{"compound": "Mo2IrRh", "space_group": "P4/mmm", "system": "+1.6% biaxial strain in the (001) plane", "method": "optB88-vdW", "average volume per atom [Å3/atom]": 15.2}